Simulation summary

Within r2SCAN meta-GGA, BaLaP2Pd2 (P-3m1) ((0001) biaxial strain, ε = -3.6%) is found to have a DOS near E_F (about ±0.2 eV) of 0.271 states/eV per atom, a strain energy E_s of 42.46 meV atom⁻¹ and an avg. in-plane stress (+ = tension) of -8.589 GPa.

ditantalum silicide (Ta2Si) (I4/mcm) (-0.8% [100] uniaxial strain) was studied in DFT (PBEsol), where its DOS near E_F (about ±0.2 eV) equals 0.556 states/eV per atom, its strain energy E_s equals 0.791 meV atom⁻¹ and its uniaxial stress (tension positive) equals -1.901 GPa.

ordered LaCuAl0.5Ga2.5 (Amm2) (-2.4% [001] uniaxial strain) was studied in r2SCAN+D3(BJ)-ATM, where its DOS near E_F (about ±0.2 eV) equals 0.351 states/eV per atom, its strain energy E_s equals 3.117 meV atom⁻¹ and its uniaxial stress (tension positive) equals -2.137 GPa.

Within HSE06 hybrid DFT, ordered CaAuAs0.5Sb0.5 (P3m1) ((0001) biaxial strain, ε = +3%) is found to have a DOS near E_F (about ±0.2 eV) of 0.035 states/eV per atom.

PtNi7 (Cmmm) (+2.4% biaxial strain in the (001) plane, other dimensions held) was studied in DFT (PBEsol), where its DOS near E_F (about ±0.2 eV) equals 1.685 states/eV per atom, its spin polarization ratio near the Fermi energy equals -78.46 %, its maximum site-projected spin moment equals 0.677 μB and its avg. in-plane stress (+ = tension) equals 10.68 GPa.

Within DFT (PBEsol), Cr2Ir (Cmcm) ((001) biaxial strain, ε = -1.5%) (remark: doubtful: the average over energy may be far from the value at the Fermi level itself, and can even change the other way) is found to have a DOS near E_F (about ±0.2 eV) of 1.246 states/eV per atom.

Within r2SCAN-L, HfSn2 (Cmcm) (sheared by +4.5% between the [001] and [010] axes) is found to have a DOS near E_F (about ±0.2 eV) of 0.370 states/eV per atom, a strain energy E_s of 6.868 meV atom⁻¹ and a tangential stress of 1.967 GPa.

C2Hf3N2Ru (R-3m) (fixed Hf3TaC2N2 cell) was studied in MS-B86bl (remark: doubtful: the average over energy may be far from the value at the Fermi level itself, and can even change the other way), where its DOS near E_F (about ±0.2 eV) equals 0.376 states/eV per atom.

Within BEEF-vdW, Cd4Se5Sn (I4/mmm) (uniaxial strain ∥ [110]: +1.5%, transverse dimensions constant) is found to have a DOS near E_F (about ±0.2 eV) of 0.153 states/eV per atom, a strain energy E_s of 1.164 meV atom⁻¹ and a uniaxial stress (tension positive) of 1.234 GPa.

Within TASK, Mg2NY6 (Fm-3m) (-2.4% biaxial strain in (001), no Poisson relaxation) is found to have a DOS near E_F (about ±0.2 eV) of 0.505 states/eV per atom.

Pt2SnY (P63/mmc) (+3% [1-100] uniaxial strain) was studied in WC, where its DOS near E_F (about ±0.2 eV) equals 0.459 states/eV per atom.

TaRu (P4/mmm) (+1.5% uniaxial strain along [001]) was studied in DFT-LDA, where its DOS near E_F (about ±0.2 eV) equals 1.006 states/eV per atom, its mean magnitude of the group velocity on the Fermi surface equals 5.098 10⁵ m/s, its strain energy E_s equals 2.446 meV atom⁻¹ and its uniaxial stress (tension positive) equals 3.627 GPa.

Within OFR2, HfInZr2 (P4/mmm) is found to have a DOS near E_F (about ±0.2 eV) of 0.800 states/eV per atom.

CaAgPb2 (P4/nmm) was studied in HSE06 hybrid DFT (remark: doubtful), where its DOS near E_F (about ±0.2 eV) equals 0.433 states/eV per atom.

Within HSE06+D3(BJ), S4Sn3Te2 (P3m1) ((0001) biaxial strain, ε = +2%) is found to have a DOS near E_F (about ±0.2 eV) of 0.082 states/eV per atom.

Within HSE06 hybrid DFT, Al3Mo2 (I4/mmm) (under an applied pressure of 1.5 GPa) is found to have a DOS near E_F (about ±0.2 eV) of 0.307 states/eV per atom.